## PSbSc2 [#12]
rev-vdW-DF2 results
density of electronic states g(E) within roughly 0.4 eV on either side of the Fermi level: 0.294 states/eV per atom

## InMnTi2 [#123], zinc dopant on an indium site, substituted fraction x = 1/8
r2SCAN+SOC results
density of electronic states g(E) within roughly 0.4 eV on either side of the Fermi level: 0.512 states/eV per atom

## MgMnRh2 [P4/mmm], Cr substituting for Mn, 1 in 8
r2SCAN results
density of electronic states g(E) within roughly 0.4 eV on either side of the Fermi level: 0.628 states/eV per atom
spin polarization near EF: 1.51 %
net spin magnetic moment per cell: 1.041 μ_B
largest local magnetic moment (spin contribution): 4.035 μ_B

## AlCuPt [#164], nickel dopant on a platinum site, substituted fraction x = 1/12
HSE06 results
density of electronic states g(E) within roughly 0.4 eV on either side of the Fermi level: 0.281 states/eV per atom

## Mn4N3Zn [#194], aluminum dopant on a zinc site, x_Al = 25%
r2SCAN results
density of electronic states g(E) within roughly 0.4 eV on either side of the Fermi level: 0.531 states/eV per atom
spin polarization near EF: 17.23 %
net spin magnetic moment per cell: 43.73 μ_B
largest local magnetic moment (spin contribution): 3.112 μ_B

## Pd9PtZn2 [#123], neutral palladium vacancy (site 3 of 4), cell size N_atoms = 48
HSE06 results
density of electronic states g(E) within roughly 0.4 eV on either side of the Fermi level: 0.751 states/eV per atom

## Zr3TiB2 [Cm]
r2SCAN results
density of electronic states g(E) within roughly 0.4 eV on either side of the Fermi level: 0.755 states/eV per atom
Voigt–Reuss–Hill shear modulus: 78.76 GPa
E_Hill: 197.0 GPa
alloy formation enthalpy from the C2/m parent compounds Zr2B and Ti2B: 39.33 meV per atom
Poisson's ratio (Hill): 0.251
aggregate compressional wave velocity VP: 6.310 km/s

## Au2Ge4Rh2Sr3 [#12]
r2SCAN results
density of electronic states g(E) within roughly 0.4 eV on either side of the Fermi level: 0.438 states/eV per atom

## CuLa2Rh4Sn3 [#115]
optB88-vdW results
density of electronic states g(E) within roughly 0.4 eV on either side of the Fermi level: 0.616 states/eV per atom

## CrN3Ti2 [#164], neutral nitrogen vacancy (site 2 of 3), cell size N_atoms = 48
r2SCAN results
density of electronic states g(E) within roughly 0.4 eV on either side of the Fermi level: 0.340 states/eV per atom
spin polarization near EF: -22.59 %
net spin magnetic moment per cell: 16.5 μ_B
largest local magnetic moment (spin contribution): 2.390 μ_B

## Y3BiTe2 [C2/m]
LDA results
density of electronic states g(E) within roughly 0.4 eV on either side of the Fermi level: 0.443 states/eV per atom

## Ir2MgAl [P4/mmm]
OFR2 results
density of electronic states g(E) within roughly 0.4 eV on either side of the Fermi level: 0.363 states/eV per atom